Computed values

* hydroxylated monoclinic ZrO2(-111), with 4.5 bridging OH per nm², Zr atom (in C9H17N2O3Zr; bonded to 2 N and 5 C, and to 2 O of the surface) of the adsorbed product of the step O-Zr(C5H5)(NMe2)2* + O3 → O-Zr(C5H5)(NMe2)(NMeCH2-OOOH)* (earlier: ZrCp(NMe2)3 binds at O-H and loses NMe2 as HNMe2), coverage 0.75 per nm²: HSE06 ΔSCF on r2SCAN+rVV10 geometries (remark: not checked against measurements; the product may have lower forms; less sure for a transition metal in a compound) Zr 3d5/2 core-level shift (CLS) vs. gas-phase CpZr(NMe2)3 Zr bonded to 3 N and 5 C 0.29 eV